formula	space group	system	theory	remark	result	expt.
B₂LaOs₂	P6₂22, No. 180	-	r2SCAN+rVV10	-	net magnetic moment 0.00 μB per atom	-
Sr2Pd6Si	Fm-3m	(311) surface	r2SCAN meta-GGA	-	work function 3.51 eV	-
Cs₂O	P6₃/mmc, No. 194	-	HSE06+D3	-	formation energy -1.01 eV per atom	Cs2O (R-3m): formation enthalpy = -82.1 kcal/mol (298 K)
ScHf2TaC4	P4/mmm	-	r2SCAN meta-GGA	-	formation energy -0.88 eV per atom	-
Al₃Ir₅SiZn	C2/m, No. 12	-	r2SCAN meta-GGA	-	formation energy -0.79 eV per atom	-
Ga₂Ir₅Li₂Mg₂Nb₅Zn₄	Imm2, No. 44	-	r2SCAN meta-GGA	-	volume 14.8 Å³ per atom	-
BNbW₂(010) slab	Cmcm, No. 63	-	DFT (PBEsol)	-	surface energy 3.65 J/m²	-
Al₂O₇Si₂	P3̄1m, No. 162	-	r2SCAN meta-GGA	-	theoretical band gap 6.63 eV	-
Cu₂PaRbS₄	Ama2, No. 40	-	HSE06 hybrid DFT	-	theoretical band gap 1.69 eV	-
Cd₂Ir₃Sc₄	I4/mmm, No. 139	-	r2SCAN meta-GGA	-	net magnetic moment 0.00 μB per atom	-
In₂O₇Sn₂	Pnma, No. 62	-	r2SCAN meta-GGA	-	net magnetic moment 0.00 μB per atom	-
Mn2Co2Ni2SnGe	Amm2	-	r2SCAN meta-GGA	-	net magnetic moment 1.38 μB per atom	-
CaPd9Hg2	Fmmm	-	r2SCAN meta-GGA	-	net magnetic moment 0.00 μB per atom	-
Fe₅Si₂Ti	P4/mmm, No. 123	-	r2SCAN meta-GGA	-	theoretical band gap 0.00 eV	-
AuScO2	R-3m	-	HSE06 hybrid DFT	-	volume 13.8 Å³ per atom	-
MnO₇P₂	P2₁, No. 4	-	r2SCAN+U	-	largest atomic moment 2.58 μB; magnetisation 0.00 T; lead of parallel spins over the best other order -2 meV per magnetic atom	-
Ca3Al2Hf2SiO12	I41/acd	(101) surface	r2SCAN meta-GGA	may be polar	surface energy 2.02 J/m²	-
CGe₂PtTa₃	Fd3̄m, No. 227	-	r2SCAN meta-GGA	-	density 14.61 g/cm³; energy above competing phases 97 meV/atom; cohesive energy 6.87 eV/atom; states at Fermi level 0.37 per eV per atom	-
Zn16TlGe8Si8As31	P1	-	r2SCANh	-	theoretical band gap 0.56 eV	-
Zr2TiN4	Pnma	(101) surface	r2SCAN meta-GGA	-	surface energy 1.66 J/m²	-
Sr3La3Sc3Ge2SiO18	P3	-	HSE06 hybrid DFT	-	theoretical band gap 6.04 eV	-
Br₈Cd₂Sb₄Si	P3m1, No. 156	-	HSE06 hybrid DFT	-	theoretical band gap 1.42 eV	-
Ta12W4InSe7	P4mm	-	r2SCAN+rVV10	-	formation energy -0.38 eV per atom	-
Gd₉La₇O₄₀Si₈	P1, No. 1	-	r2SCAN meta-GGA	-	shear modulus 58 GPa; Young's modulus 152 GPa	-